Relaxed structures from a DFT study of the reaction Si-CH3 + HBr → Si-Br + CH4 of one molecule with one Si-CH3 bond in hydrogenated amorphous silicon carbide (SiC:H) with 42% H (modelled as Si40C44H60)

They can include metastable forms, forms that only their symmetry keeps from distorting, and reference structures, such as a clean host or a free molecule. Many lattices were held, and may come from another functional. Learned potentials proposed many of the starting structures, and made any amorphous part.

A cell of the film after the reaction, with the volatile product taken out (1 Br, 43 C, 57 H and 40 Si atoms), relaxed in r2SCAN+rVV10:
141
Lattice="11.4474 0.0899 0.2457 0.0923 10.924 -0.1013 0.2457 -0.1011 11.2469" pbc="T T T"
C 1.964 2.572 0.188
Si 9.597 3.457 0.174
Si 3.104 1.059 0.27
H 6.317 9.48 0.395
H 2.839 9.567 0.413
C 2.193 10.454 0.429
C 3.424 5.494 0.498
H 5.423 0.633 0.988
C 9.522 5.12 1.024
Si 5.194 5.955 0.986
C 8.664 8.16 0.99
Si 10.523 8.738 1.006
C 10.631 2.134 1.071
H 7.382 2.823 1.065
H 10.528 5.513 1.223
H 4.926 7.376 1.256
H 11.342 7.569 1.428
C 4.529 1.015 1.498
H 2.932 5.485 1.484
Si 9.582 0.631 1.552
Si 0.785 2.603 1.7
H 5.419 3.749 1.8
H 4.783 1.976 1.948
H 9.067 4.927 2.009
Si 1.232 10.519 1.998
H 7.152 10.078 2.174
C 10.853 10.188 2.184
H 4.307 0.308 2.307
H 0.73 3.941 2.345
C 5.63 4.69 2.332
H 7.294 1.154 2.407
H 6.717 4.683 2.494
H 5.492 8.237 2.65
Si 7.768 8.835 2.674
C 8.295 1.22 2.846
H 6.483 6.807 2.8
C 1.356 1.266 2.889
H 8.525 2.287 2.953
H 2.413 1.441 3.123
C 6.311 7.797 3.223
Br 2.41 8.958 3.167
H 8.648 6.272 3.643
H 10.786 7.979 3.559
H 3.387 5.177 3.733
H 0.823 1.324 3.842
Si 10.523 9.395 3.888
H 4.472 2.087 3.971
Si 4.748 4.61 3.982
H 7.914 3.622 4.066
H 10.621 4.462 4.142
H 0.845 6.946 4.119
C 8.712 9.473 4.213
Si 8.31 0.501 4.597
H 10.587 1.578 4.607
H 5.096 9.98 4.64
C 4.61 2.867 4.727
C 8.768 6.354 4.732
Si 5.599 7.456 4.93
H 4.191 7.932 5.03
C 7.738 3.596 5.147
C 0.438 6.602 5.069
Si 10.466 5.526 5.188
H 0.977 10.011 5.195
C 5.614 5.646 5.279
C 9.861 1.446 5.415
H 2.023 2.231 5.433
Si 8.459 8.051 5.49
Si 7.434 5.359 5.604
H 1.213 6.029 5.58
C 11.389 9.757 5.566
Si 6.197 2.602 5.674
H 2.719 5.233 5.743
C 6.771 0.807 5.792
Si 5.88 10.08 5.904
Si 3.236 2.81 6.067
Si 9.239 3.093 6.145
C 6.7 8.309 6.168
H 8.222 10.041 6.304
C 3.092 4.599 6.549
Si 11.383 8.093 6.476
Si 10.338 0.105 6.658
C 10.284 4.636 6.841
Si 4.847 5.073 6.92
C 9.606 7.82 7.002
C 8.768 10.479 7.125
H 0.88 2.838 7.327
C 5.787 3.458 7.354
H 2.473 4.745 7.434
H 4.326 8.978 7.355
C 4.85 9.935 7.441
Si 7.57 0.992 7.501
C 7.647 5.752 7.485
H 1.705 6.971 7.536
H 4.092 10.696 7.577
C 8.504 2.601 7.71
C 3.448 1.956 7.78
Si 9.399 6.125 7.811
C 0.99 7.771 7.762
H 2.935 0.997 7.853
Si 6.611 7.344 7.865
H 4.046 7.125 8.039
H 1.596 8.666 7.959
Si 7.339 4.027 8.171
Si 11.484 3.997 8.155
C 4.942 6.504 8.161
Si 8.909 9.055 8.23
H 0.432 0.717 8.274
H 0.877 5.041 8.345
C 10.844 0.482 8.415
H 2.794 2.628 8.364
Si 5.127 2.268 8.654
Si 9.717 1.919 8.92
C 6.488 0.875 9.039
Si 5.922 10.027 8.982
H 2.124 10.201 8.978
C 7.305 8.678 9.146
H 4.89 6.105 9.183
H 2.735 4.332 9.48
C 9.952 6.405 9.662
Si 11.611 7.474 9.663
Si 10.226 10.162 9.675
C 10.872 3.12 9.778
H 10.445 5.447 9.906
H 3.89 0.799 10.148
H 5.027 9.751 10.135
H 1.121 6.538 10.191
H 6.651 6.452 10.233
Si 1.324 10.355 10.223
Si 7.993 1.242 10.282
C 5.073 3.181 10.313
Si 6.823 4.03 10.395
Si 0.594 1.821 10.535
C 11.454 9.114 10.568
Si 3.355 3.86 10.745
H 5.266 2.38 11.039
Si 7.895 9.155 11.03
C 6.951 5.792 11.06
C 8.978 10.752 11.056
H 3.219 6.245 11.219
C 7.99 2.84 11.281
Si 8.807 6.354 11.346

A cell of the film with the gas or its products, at a minimum along the reaction's path (1 Br, 44 C, 61 H and 40 Si atoms), relaxed in r2SCAN+rVV10:
146
Lattice="11.5108 0.0147 0.3365 0.017 11.3964 0.351 0.337 0.3487 11.2962" pbc="T T T"
C 2.903 0.745 0.305
H 0.656 6.461 0.272
H 7.448 1.232 0.424
Si 1.137 1.42 0.471
H 10.224 3.772 0.537
H 6.586 8.186 0.545
C 4.094 3.739 0.596
H 3.15 4.297 0.591
H 9.006 6.137 0.662
C 11.176 0.274 1.02
C 8.033 0.451 0.96
Si 10.352 8.082 0.981
H 5.266 9.956 1.069
Si 9.635 1.416 1.287
H 7.243 5.057 1.492
H 6.42 6.596 1.534
C 9.483 6.569 1.55
H 4.406 3.592 1.635
Si 1.665 8.886 1.729
H 10.251 5.853 1.877
C 1.085 2.485 2.022
H 1.834 3.289 2.044
C 5.221 10.324 2.1
H 0.107 2.962 2.155
H 1.798 5.677 2.244
C 6.855 5.816 2.171
H 5.905 1.292 2.261
H 4.568 6.607 2.318
Si 3.586 11.35 2.267
H 7.017 8.786 2.354
C 11.219 8.888 2.473
Si 6.683 11.407 2.581
H 9.786 1.869 2.692
Si 2.237 7.007 2.748
H 6.06 5.372 2.756
Si 8.293 6.782 2.927
Si 11.039 10.667 2.899
C 2.745 9.818 2.958
H 3.817 2.185 3.106
Br 7.184 2.928 3.068
H 8.556 9.16 3.074
C 4.09 7.12 3.157
C 7.668 8.512 3.192
Si 4.391 9.013 3.232
C 3.382 1.196 3.296
H 8.09 4.027 3.261
H 9.659 10.871 3.401
Si 1.532 1.436 3.572
H 11.355 4.913 3.883
C 0.648 11.153 4.05
H 3.867 0.803 4.196
C 1.197 7.708 4.228
Si 10.858 8.079 4.245
H 1.858 5.065 4.336
H 4.09 4.732 4.396
C 7.204 11.072 4.377
C 9.334 6.606 4.491
Si 1.793 9.668 4.523
H 8.235 11.418 4.479
H 0.616 3.376 4.642
H 6.566 0.325 4.658
H 6.487 4.875 4.727
Si 4.469 6.142 4.744
Si 6.927 9.254 4.769
H 8.5 3.705 5.023
Si 10.425 5.221 5.01
C 5.076 9.207 4.956
H 9.787 0.426 5.087
C 1.249 2.596 5.077
H 9.962 2.734 5.123
H 2.226 3.087 5.205
Si 1.571 6.196 5.244
C 6.266 5.752 5.348
H 4.858 8.241 5.44
C 9.494 3.662 5.465
H 4.523 0.309 5.81
Si 7.947 6.575 5.847
C 10.583 9.157 5.807
Si 11.009 11.038 5.786
C 3.173 6.582 6.115
H 5.988 5.288 6.311
C 7.565 8.329 6.309
C 2.518 9.793 6.411
Si 4.399 10.236 6.363
C 11.467 5.922 6.457
H 8.286 11.482 6.533
Si 0.619 2.134 6.807
H 3.389 5.848 6.908
Si 9.072 9.154 6.934
Si 11.389 7.785 7.029
Si 2.323 8.029 7.044
C 11.557 0.35 7.083
Si 9.202 3.789 7.28
C 8.414 5.54 7.444
C 8.488 10.913 7.445
H 5.418 7.12 7.537
Si 0.288 4.929 7.673
H 8.17 2.836 7.785
H 1.747 4.635 7.771
H 7.407 5.239 7.792
Si 6.385 8.222 7.766
H 3.816 0.388 7.934
H 6.371 1.056 7.914
C 5.502 9.854 7.88
Si 1.546 10.774 7.869
C 10.851 3.352 8.091
C 10 8.081 8.265
H 4.531 2.98 8.441
Si 6.89 11.057 8.425
Si 9.995 11.407 8.441
C 2.873 0.292 8.489
Si 2.218 2.053 8.602
Si 8.865 6.732 8.823
C 2.749 7.788 8.845
H 4.865 9.841 8.775
H 2.611 6.714 9.042
H 3.814 7.991 9.007
C 3.701 3.071 9.155
H 3.449 4.137 9.234
H 11.526 5.798 9.189
C 7.318 7.668 9.332
C 0.669 10.046 9.419
Si 10.428 9.436 9.464
C 9.977 0.887 9.704
Si 10.739 2.602 9.833
H 6.632 6.955 9.822
C 0.97 2.012 9.959
H 9.35 5.963 10.005
Si 1.711 8.691 10.112
C 7.271 10.7 10.202
H 11.481 7.007 10.497
H 4.823 10.93 10.456
Si 3.383 11.16 10.616
H 5.685 1.955 10.741
Si 7.713 8.941 10.656
H 6.428 11.07 10.786
Si 11.64 11.682 10.79
Si 4.303 2.512 10.884
C 0.519 7.562 10.923
C 9.515 9.408 11.127
Si 8.828 11.236 11.064
H 8.948 3.624 11.287
C 2.778 9.536 11.341
C 9.988 3.288 11.408
H 5.188 4.723 11.412
H 3.703 8.951 11.505

A cell of the film with the gas or its products, at a minimum along the reaction's path (1 Br, 44 C, 61 H and 40 Si atoms), relaxed in r2SCAN+rVV10:
146
Lattice="11.5108 0.0147 0.3365 0.017 11.3964 0.351 0.337 0.3487 11.2962" pbc="T T T"
H 0.702 6.479 0.249
C 2.888 0.793 0.27
H 7.428 1.235 0.342
Si 1.119 1.466 0.422
H 10.215 3.819 0.426
H 6.66 8.044 0.514
H 8.966 6.19 0.587
C 4.369 3.642 0.671
C 8.036 0.491 0.905
Si 10.375 8.081 0.946
C 11.154 0.328 0.993
H 3.484 4.183 1.02
H 5.371 10.163 1.084
Si 9.61 1.482 1.217
H 6.988 5.358 1.381
H 4.966 3.345 1.539
C 9.468 6.572 1.485
Si 1.703 8.935 1.679
H 10.22 5.813 1.753
C 1.05 2.533 1.973
H 1.781 3.353 2.004
C 5.271 10.52 2.116
H 1.933 5.719 2.175
H 4.732 6.695 2.24
Si 3.591 11.44 2.236
Si 6.746 0.168 2.274
H 11.573 3.004 2.44
C 7.196 5.208 2.449
H 6.739 8.48 2.357
C 11.257 8.915 2.42
H 6.231 1.559 2.481
H 7.775 4.275 2.513
H 9.642 1.99 2.621
Si 2.332 7.063 2.674
H 8.326 9.013 2.765
H 6.24 5.041 2.938
Si 8.321 6.657 2.915
C 2.786 9.877 2.907
Si 11.042 10.693 2.856
H 3.782 2.274 3.051
C 4.202 7.209 3.057
C 7.517 8.341 3.115
Si 4.453 9.125 3.181
C 3.363 1.281 3.252
H 9.662 10.861 3.362
Si 1.516 1.483 3.522
H 11.426 4.966 3.793
C 0.666 11.18 4.001
H 3.854 0.899 4.155
C 1.265 7.733 4.163
Si 10.908 8.103 4.19
H 4.172 4.843 4.29
H 1.93 5.079 4.276
C 9.42 6.664 4.435
C 7.312 11.032 4.352
Si 1.833 9.703 4.477
H 8.345 11.35 4.497
H 0.632 3.43 4.617
H 6.68 0.253 4.675
H 8.559 3.726 4.749
Si 4.561 6.276 4.671
Si 6.962 9.221 4.708
H 6.525 4.894 4.832
Si 10.484 5.251 4.916
C 5.112 9.238 4.92
C 1.244 2.625 5.034
H 10.022 2.772 4.992
H 9.818 0.439 5.068
H 4.634 3.775 5.117
H 2.233 3.085 5.173
Si 1.63 6.217 5.174
C 9.509 3.688 5.3
C 6.322 5.855 5.314
H 4.868 8.267 5.383
H 4.544 0.296 5.743
Si 8.027 6.616 5.785
C 10.632 9.173 5.761
Si 11.044 11.052 5.75
Br 5.227 2.764 6.013
C 3.233 6.618 6.043
H 6.024 5.544 6.328
C 7.611 8.346 6.266
Si 4.432 10.244 6.331
C 11.519 5.933 6.38
C 2.548 9.813 6.378
H 8.296 11.495 6.515
Si 0.626 2.151 6.759
H 3.477 5.876 6.821
Si 9.116 9.17 6.889
C 11.585 0.362 7.048
Si 11.43 7.792 6.973
Si 2.353 8.047 6.997
Si 9.204 3.791 7.133
C 8.461 5.548 7.355
C 8.515 10.916 7.416
H 5.441 7.148 7.501
H 8.172 2.834 7.625
Si 0.307 4.926 7.588
H 1.763 4.615 7.675
H 7.449 5.253 7.692
Si 6.427 8.232 7.722
Si 1.578 10.805 7.839
H 3.839 0.449 7.892
C 5.534 9.86 7.85
H 6.43 1.053 7.953
C 10.839 3.358 7.993
C 10.045 8.084 8.215
Si 6.925 11.042 8.414
Si 10.019 11.409 8.402
C 2.898 0.355 8.451
Si 2.211 2.107 8.568
H 4.347 3.493 8.558
H 4.896 9.835 8.745
Si 8.913 6.722 8.753
C 2.767 7.798 8.801
H 2.616 6.725 8.994
H 3.834 7.987 8.969
H 11.566 5.792 9.113
C 3.538 3.25 9.257
C 7.366 7.651 9.273
Si 10.462 9.44 9.423
C 0.696 10.069 9.388
H 3.043 4.194 9.529
C 9.965 0.89 9.659
H 6.679 6.929 9.746
Si 10.714 2.615 9.751
C 0.942 2.029 9.904
H 9.398 5.943 9.927
Si 1.739 8.71 10.076
C 7.282 10.65 10.19
H 4.84 10.999 10.432
H 5.611 1.914 10.498
H 11.533 7.002 10.467
Si 7.752 8.895 10.629
Si 3.397 11.212 10.577
Si 4.3 2.545 10.847
H 6.425 11.023 10.751
Si 11.631 11.708 10.756
C 0.554 7.57 10.896
Si 8.831 11.228 11.036
C 9.547 9.407 11.087
H 8.932 3.674 11.201
C 9.97 3.332 11.315
C 2.811 9.576 11.288
H 5.309 4.695 11.38
H 3.744 9.006 11.46

A cell of the film with the gas or its products, at a minimum along the reaction's path (1 Br, 44 C, 61 H and 40 Si atoms), relaxed in r2SCAN+rVV10:
146
Lattice="11.5108 0.0147 0.3365 0.017 11.3964 0.351 0.337 0.3487 11.2962" pbc="T T T"
C 2.839 0.797 0.448
H 0.681 6.504 0.424
H 7.427 1.293 0.518
Si 1.091 1.477 0.611
H 2.792 4.288 0.609
C 3.791 3.849 0.711
H 10.424 3.761 0.659
H 8.846 6.281 0.743
H 6.636 8.095 0.67
C 8.026 0.535 1.071
Si 10.362 8.113 1.106
C 11.136 0.335 1.161
H 5.361 10.168 1.247
Si 9.612 1.501 1.409
C 9.421 6.603 1.619
H 4.026 3.776 1.777
H 10.14 5.798 1.825
Si 1.707 8.939 1.851
C 1.019 2.535 2.17
H 1.726 3.374 2.2
C 5.262 10.533 2.277
Si 6.731 0.192 2.432
H 1.921 5.735 2.374
H 4.731 6.714 2.434
Si 3.581 11.455 2.402
H 6.649 8.374 2.543
Br 7.037 4.889 2.611
C 11.255 8.923 2.585
H 6.204 1.575 2.654
H 11.532 2.978 2.655
H 9.642 1.97 2.824
Si 2.34 7.075 2.861
H 8.219 9.003 2.866
Si 11.039 10.702 3.023
Si 8.374 6.709 3.099
C 2.777 9.896 3.075
H 3.793 2.285 3.238
C 4.204 7.226 3.254
C 7.453 8.316 3.282
C 3.365 1.293 3.425
Si 4.442 9.142 3.358
H 9.658 10.854 3.53
Si 1.517 1.496 3.702
H 11.453 5.036 3.949
C 0.661 11.196 4.172
H 3.857 0.901 4.323
C 1.263 7.761 4.341
Si 10.919 8.133 4.357
H 4.133 4.821 4.459
H 1.922 5.106 4.463
C 7.315 11.034 4.5
C 9.417 6.677 4.615
Si 1.831 9.726 4.647
H 8.351 11.345 4.641
H 6.694 0.253 4.835
H 0.69 3.465 4.802
Si 4.546 6.209 4.834
H 8.626 3.741 4.867
Si 6.936 9.232 4.878
H 6.465 4.808 5.143
Si 10.513 5.281 5.083
C 5.092 9.292 5.097
H 9.809 0.466 5.225
C 1.272 2.638 5.221
H 10.088 2.802 5.162
H 2.274 3.07 5.368
C 9.558 3.715 5.449
Si 1.634 6.246 5.358
C 6.291 5.808 5.554
H 4.817 8.329 5.557
C 10.617 9.197 5.916
Si 11.031 11.075 5.913
H 4.552 0.385 5.964
Si 8.004 6.609 5.964
C 3.233 6.647 6.222
C 7.594 8.353 6.427
C 2.547 9.854 6.544
Si 4.427 10.309 6.508
H 5.982 5.61 6.594
C 11.521 5.966 6.559
H 8.293 11.524 6.674
Si 0.622 2.165 6.935
H 3.461 5.911 7.01
Si 9.101 9.194 7.042
Si 11.432 7.832 7.139
C 11.569 0.381 7.213
Si 2.361 8.081 7.16
Si 9.221 3.815 7.275
C 8.484 5.572 7.526
C 8.505 10.942 7.574
H 8.175 2.839 7.685
H 5.413 7.194 7.693
Si 0.308 4.952 7.764
H 1.761 4.626 7.864
H 7.477 5.278 7.866
Si 6.415 8.266 7.892
C 5.528 9.901 8.019
Si 1.557 10.814 8.006
H 3.816 0.443 8.077
H 6.421 1.096 8.092
C 10.838 3.383 8.168
C 10.042 8.136 8.371
C 2.872 0.335 8.627
H 4.546 2.89 8.581
Si 6.917 11.084 8.575
Si 10.003 11.445 8.57
Si 2.205 2.092 8.735
Si 8.926 6.773 8.91
H 4.893 9.871 8.916
C 2.752 7.826 8.97
H 2.593 6.752 9.153
H 3.818 8.007 9.152
C 3.712 3.079 9.27
H 3.53 4.162 9.284
H 11.57 5.817 9.288
C 7.371 7.689 9.435
H 6.182 4.398 9.649
Si 10.442 9.479 9.595
C 0.676 10.093 9.562
C 9.958 0.935 9.826
H 7.314 3.035 9.806
Si 10.717 2.655 9.938
H 6.692 6.965 9.915
H 7.9 4.7 10.027
C 0.947 2.064 10.084
H 9.455 6.035 10.09
C 7.061 4.027 10.183
Si 1.722 8.732 10.245
C 7.276 10.698 10.35
Si 11.604 0.342 10.574
H 11.516 7.02 10.635
H 4.827 11.063 10.614
Si 7.739 8.94 10.791
Si 3.375 11.223 10.756
H 6.418 11.066 10.914
H 5.593 2.032 11.064
Si 4.211 2.585 11.051
C 0.534 7.59 11.063
Si 8.822 11.274 11.203
H 6.851 3.977 11.25
C 9.532 9.449 11.261
C 10.062 3.37 11.545
H 9.074 3.834 11.528
C 2.807 9.579 11.458
H 4.834 4.907 11.562
H 3.736 8.999 11.615

A cell of the film after the reaction, with the volatile product taken out (1 Br, 43 C, 57 H and 40 Si atoms), relaxed in r2SCAN+rVV10:
141
Lattice="11.5108 0.0147 0.3365 0.017 11.3964 0.351 0.337 0.3487 11.2962" pbc="T T T"
C 2.882 0.823 0.432
H 0.687 6.509 0.43
H 7.425 1.272 0.523
Si 1.116 1.494 0.595
H 10.229 3.84 0.603
H 3.006 4.378 0.603
C 3.965 3.853 0.684
H 6.638 8.099 0.684
H 8.878 6.262 0.762
C 8.033 0.522 1.077
Si 10.364 8.117 1.113
C 11.152 0.355 1.158
H 5.366 10.165 1.252
Si 9.607 1.514 1.392
C 9.438 6.604 1.64
H 4.214 3.75 1.744
H 10.169 5.812 1.862
Si 1.703 8.951 1.853
Si 3.576 0.068 2.049
C 1.049 2.554 2.151
H 1.778 3.376 2.182
C 5.267 10.53 2.282
Si 6.74 0.181 2.44
H 1.913 5.743 2.364
H 4.721 6.714 2.434
H 11.57 3.019 2.624
Br 7.043 4.885 2.596
H 6.639 8.357 2.555
C 11.25 8.937 2.59
H 6.217 1.565 2.663
H 9.65 2.011 2.797
Si 2.331 7.082 2.859
H 8.206 8.996 2.868
Si 11.04 10.719 3.02
Si 8.373 6.701 3.109
C 2.777 9.906 3.074
H 3.796 2.293 3.241
C 4.195 7.228 3.255
C 7.446 8.305 3.29
C 3.369 1.3 3.425
Si 4.439 9.144 3.36
H 9.659 10.885 3.521
Si 1.519 1.505 3.695
H 11.42 5 3.969
C 0.658 11.205 4.172
H 3.858 0.905 4.324
C 1.257 7.763 4.341
Si 10.913 8.137 4.366
H 4.119 4.821 4.454
H 1.904 5.111 4.453
C 7.319 11.021 4.509
C 9.402 6.665 4.634
Si 1.829 9.733 4.646
H 8.356 11.325 4.652
H 6.7 0.243 4.843
H 0.662 3.46 4.791
Si 4.532 6.207 4.835
H 8.587 3.74 4.897
Si 6.932 9.22 4.886
H 6.454 4.807 5.124
Si 10.488 5.266 5.104
C 5.087 9.287 5.101
H 9.804 0.462 5.231
C 1.26 2.645 5.21
H 10.043 2.79 5.188
H 2.254 3.094 5.354
Si 1.621 6.245 5.357
C 9.517 3.704 5.481
C 6.276 5.798 5.555
H 4.807 8.325 5.559
C 10.611 9.195 5.93
Si 11.029 11.075 5.916
H 4.549 0.381 5.964
Si 7.984 6.597 5.983
C 3.22 6.641 6.222
C 7.585 8.344 6.438
C 2.542 9.851 6.545
Si 4.423 10.305 6.511
H 5.96 5.578 6.588
C 11.512 5.96 6.565
H 8.29 11.509 6.678
Si 0.619 2.168 6.927
H 3.448 5.904 7.009
Si 9.094 9.182 7.056
C 11.57 0.382 7.213
Si 11.421 7.822 7.15
Si 2.353 8.077 7.163
Si 9.2 3.807 7.31
C 8.455 5.559 7.555
C 8.502 10.933 7.582
H 5.405 7.189 7.695
H 8.162 2.846 7.786
Si 0.294 4.951 7.774
H 1.749 4.643 7.893
H 7.449 5.262 7.907
Si 6.404 8.261 7.9
C 5.522 9.898 8.023
Si 1.558 10.816 8.006
H 3.817 0.449 8.068
H 6.416 1.089 8.093
C 10.836 3.377 8.164
C 10.03 8.113 8.387
H 4.537 2.957 8.547
C 2.874 0.346 8.621
Si 6.913 11.08 8.58
Si 10.006 11.435 8.57
Si 2.21 2.104 8.723
Si 8.901 6.754 8.939
H 4.886 9.871 8.919
C 2.752 7.825 8.973
H 3.819 8.005 9.15
H 2.592 6.752 9.159
C 3.709 3.109 9.253
H 3.499 4.186 9.288
H 11.525 5.811 9.297
C 7.352 7.687 9.448
Si 10.444 9.469 9.597
C 0.679 10.092 9.561
C 9.966 0.923 9.826
Si 10.716 2.647 9.924
H 6.67 6.968 9.932
C 0.952 2.073 10.075
H 9.384 5.991 10.123
Si 1.727 8.736 10.248
C 7.277 10.697 10.356
Si 11.613 0.344 10.572
H 11.524 7.024 10.642
H 4.835 11.046 10.597
Si 3.387 11.233 10.748
Si 7.735 8.939 10.8
H 5.671 2.074 10.936
H 6.425 11.072 10.924
Si 4.271 2.6 11.009
C 0.54 7.595 11.071
Si 8.827 11.267 11.204
C 9.532 9.442 11.262
H 8.941 3.714 11.387
C 9.976 3.361 11.488
H 5.067 4.846 11.527
C 2.807 9.596 11.46
H 3.737 9.019 11.625

A cell of the film after the reaction, with the volatile product taken out (1 Br, 43 C, 57 H and 40 Si atoms), relaxed in r2SCAN+rVV10:
141
Lattice="11.5108 0.0147 0.3365 0.017 11.3964 0.351 0.337 0.3487 11.2962" pbc="T T T"
C 2.963 0.731 0.4
H 0.767 6.418 0.397
H 7.505 1.18 0.491
Si 1.197 1.403 0.563
H 10.308 3.749 0.571
H 3.129 4.281 0.622
C 4.084 3.745 0.666
H 8.966 6.166 0.732
H 6.721 8.007 0.654
C 8.113 0.43 1.045
C 11.233 0.264 1.126
Si 10.445 8.027 1.081
H 5.445 10.072 1.221
Si 9.687 1.422 1.36
C 9.522 6.513 1.61
H 4.364 3.623 1.717
H 10.257 5.726 1.836
Si 1.782 8.86 1.821
C 1.131 2.463 2.118
H 1.862 3.283 2.149
H 0.142 2.917 2.253
H 1.989 5.653 2.332
C 5.346 10.438 2.25
Si 6.82 0.088 2.408
H 4.798 6.62 2.403
Si 3.672 11.373 2.369
H 6.685 8.22 2.54
H 6.297 1.471 2.632
Br 7.131 4.789 2.561
C 11.329 8.847 2.558
H 9.731 1.919 2.765
Si 2.408 6.99 2.827
H 8.243 8.904 2.799
C 2.856 9.815 3.043
Si 11.119 10.629 2.989
Si 8.455 6.609 3.077
H 3.874 2.202 3.211
C 4.272 7.135 3.223
C 7.513 8.204 3.254
Si 4.518 9.052 3.328
C 3.448 1.208 3.395
H 9.738 10.794 3.488
Si 1.599 1.414 3.663
H 11.499 4.91 3.937
C 0.737 11.114 4.141
H 3.937 0.813 4.293
C 1.335 7.672 4.31
Si 10.991 8.047 4.334
H 4.197 4.729 4.424
H 1.982 5.021 4.42
C 7.401 10.925 4.475
C 9.481 6.575 4.603
Si 1.908 9.643 4.615
H 8.439 11.226 4.616
H 0.723 3.361 4.756
Si 4.611 6.116 4.804
H 8.663 3.654 4.867
Si 7.01 9.126 4.852
H 6.535 4.72 5.079
Si 10.568 5.175 5.072
C 5.166 9.195 5.069
H 9.883 0.372 5.199
C 1.334 2.556 5.176
H 10.118 2.7 5.153
H 6.802 11.544 5.162
H 2.323 3.018 5.314
Si 1.7 6.155 5.325
C 9.595 3.614 5.449
C 6.356 5.706 5.52
H 4.886 8.232 5.527
H 4.629 0.289 5.932
C 10.69 9.105 5.898
Si 11.108 10.984 5.884
Si 8.062 6.505 5.952
C 3.299 6.55 6.191
C 7.665 8.252 6.406
C 11.591 5.869 6.533
C 2.622 9.76 6.513
Si 4.503 10.213 6.479
H 6.04 5.472 6.551
H 8.368 11.417 6.646
Si 0.699 2.077 6.894
H 3.526 5.814 6.979
Si 9.173 9.091 7.023
Si 11.5 7.731 7.118
Si 2.433 7.987 7.132
C 11.65 0.29 7.181
Si 9.279 3.716 7.278
C 8.534 5.468 7.523
C 8.58 10.841 7.55
Si 0.375 4.859 7.741
H 5.486 7.095 7.662
H 8.242 2.755 7.754
H 1.829 4.547 7.853
H 7.528 5.171 7.876
Si 6.484 8.169 7.868
H 3.898 0.359 8.036
C 5.602 9.806 7.992
Si 1.638 10.726 7.974
H 6.494 0.997 8.062
C 10.915 3.286 8.132
C 10.11 8.022 8.355
H 4.607 2.911 8.521
Si 6.992 10.987 8.549
Si 10.086 11.343 8.537
Si 2.289 2.013 8.691
Si 8.981 6.662 8.906
C 2.833 7.736 8.941
H 4.966 9.779 8.887
C 2.972 11.653 8.94
H 2.677 6.663 9.128
H 3.9 7.919 9.116
C 3.776 3.03 9.23
H 3.541 4.101 9.286
H 11.613 5.719 9.264
C 7.432 7.595 9.416
C 0.759 10.001 9.528
Si 10.524 9.378 9.565
C 10.046 0.831 9.794
Si 10.795 2.555 9.892
H 6.75 6.876 9.9
C 1.031 1.98 10.042
H 9.466 5.899 10.09
Si 1.807 8.646 10.216
C 7.356 10.605 10.325
H 11.602 6.934 10.61
H 4.913 10.951 10.565
Si 3.467 11.141 10.716
Si 7.815 8.847 10.768
H 5.748 1.963 10.878
H 6.504 10.979 10.893
Si 11.71 11.649 10.891
Si 4.355 2.503 10.975
C 0.62 7.505 11.038
C 9.613 9.351 11.23
Si 8.907 11.176 11.172
H 9.02 3.622 11.356
C 2.885 9.505 11.428
C 10.056 3.269 11.456
H 5.179 4.737 11.497
H 3.816 8.929 11.594
